{"compound": "LiSi2B", "space_group": "P42/nmc", "system": "at 600 K", "method": "DFT (r2SCAN)", "frequency below which heat is carried in 100 nm grains (50%) [cm-1]": 126, "frequency below which heat is carried in 100 nm grains (90%) [cm-1]": 235}
{"compound": "K4EuP2S8", "space_group": "#72", "system": "absolute temperature 300 K", "method": "r2SCAN+rVV10", "frequency below which heat is carried in 100 nm grains (50%) [cm-1]": 36, "frequency below which heat is carried in 100 nm grains (90%) [cm-1]": 124}
{"compound": "ZnGaAlTeSe3", "space_group": "P1", "system": "at 300 K", "method": "r2SCAN+rVV10", "frequency below which heat is carried in 100 nm grains (50%) [cm-1]": 49, "frequency below which heat is carried in 100 nm grains (90%) [cm-1]": 97}
{"compound": "BaSrMgAs2", "space_group": "#36", "system": "absolute temperature 600 K", "method": "r2SCAN+rVV10", "frequency below which heat is carried in 100 nm grains (50%) [cm-1]": 46, "frequency below which heat is carried in 100 nm grains (90%) [cm-1]": 105}
{"compound": "Y2NiRhO6", "space_group": "#14", "system": "absolute temperature 600 K", "method": "r2SCAN+U", "frequency below which heat is carried in 100 nm grains (50%) [cm-1]": 77, "frequency below which heat is carried in 100 nm grains (90%) [cm-1]": 252}
{"compound": "Al2BiAs", "space_group": "#122", "system": "absolute temperature 300 K", "method": "r2SCAN+rVV10", "frequency below which heat is carried in 100 nm grains (50%) [cm-1]": 56, "frequency below which heat is carried in 100 nm grains (90%) [cm-1]": 128}
{"compound": "Cd3ZnO4", "space_group": "Pmn21", "system": "at 300 K", "method": "DFT (r2SCAN)", "frequency below which heat is carried in 100 nm grains (50%) [cm-1]": 64, "frequency below which heat is carried in 100 nm grains (90%) [cm-1]": 138}
{"compound": "CrSbSe3", "space_group": "#11", "system": "absolute temperature 600 K", "method": "r2SCAN+rVV10", "frequency below which heat is carried in 100 nm grains (50%) [cm-1]": 45, "frequency below which heat is carried in 100 nm grains (90%) [cm-1]": 106}
{"compound": "MgZnSi2As4", "space_group": "#82", "system": "absolute temperature 600 K", "method": "DFT (r2SCAN)", "frequency below which heat is carried in 100 nm grains (50%) [cm-1]": 61, "frequency below which heat is carried in 100 nm grains (90%) [cm-1]": 145}
{"compound": "RhAsSe", "space_group": "#198", "system": "absolute temperature 600 K", "method": "DFT (r2SCAN)", "frequency below which heat is carried in 100 nm grains (50%) [cm-1]": 107, "frequency below which heat is carried in 100 nm grains (90%) [cm-1]": 183}
{"compound": "Ba2Ge", "space_group": "#62", "system": "absolute temperature 300 K", "method": "DFT (r2SCAN)", "frequency below which heat is carried in 100 nm grains (50%) [cm-1]": 32, "frequency below which heat is carried in 100 nm grains (90%) [cm-1]": 88}
{"compound": "Mn2FeNbO6", "space_group": "#146", "system": "absolute temperature 300 K", "method": "r2SCAN+U", "frequency below which heat is carried in 100 nm grains (50%) [cm-1]": 85, "frequency below which heat is carried in 100 nm grains (90%) [cm-1]": 198}